We ran HSE06 ΔSCF on r²SCAN+rVV10 geometries on a surface O atom (bonded to Si, and to Mo of the adsorbate; 0.4 Å below the adsorbate-free surface's top heavy atom) beside the adsorbed product of the step O-MoCl4* + AlHMe2 → O-MoHCl3* + AlMe2Cl (earlier: MoCl5 binds at O-H and loses Cl as HCl) on OH-terminated α-cristobalite SiO2(101) bearing 4.9 single Si–OH groups per square nanometer (adsorbate coverage of 0.61 per nm²) (remark: its lab check passed, but had no case like this; the product may have lower forms) and found that its O 1s XPS binding energy referred to the vacuum level of the surface before adsorption and calibrated to a single measured peak is 538.56 eV and its O 1s chemical shift referenced to the substrate's own O 1s line is 0.61 eV.